LDA predicts that ordered In0.2Ga0.8P (#160) has a harmonic average of the effective mass of holes over crystal directions of 0.209 m_e.
MVS predicts that beta-PbO (Pbcm) (remark: doubtful) has a harmonic average of the effective mass of holes over crystal directions of 3.342 m_e.
GLLB-SC predicts that ordered Bi2S0.5Se2.5 (#8) has a harmonic average of the effective mass of holes over crystal directions of 0.537 m_e.
PBEsol predicts that TaGaSrO5 (#15) has a harmonic average of the effective mass of holes over crystal directions of 2.492 m_e and an optical transition energy (median) of 7.912 eV.
rev-vdW-DF2 gives TeSe5 (#5) (remark: doubtful: the gap is so narrow that the bands may be inverted) a harmonic average of the effective mass of holes over crystal directions of 0.178 m_e.
PBEsol gives Sr2OPo (#129) a harmonic average of the effective mass of holes over crystal directions of 0.503 m_e, a G_Hill of 21.07 GPa, a Young's modulus (Voigt–Reuss–Hill average) of 54.58 GPa, a C11 of 74.44 GPa and a C12 of 57.38 GPa.
r²SCAN+D3(BJ) gives a two-dimensional crystal of NbTeI3 (#13) (N = 2 layers) a harmonic average of the effective mass of holes over crystal directions of 1.001 m_e.
MS-PBEl gives Zn4BeSe3Te2 (#44) a harmonic average of the effective mass of holes over crystal directions of 0.281 m_e.